Computed values

1. Cs3LiPu2Se6 in C2/m: r2SCAN+rVV10 electron effective mass m* 6.70 m0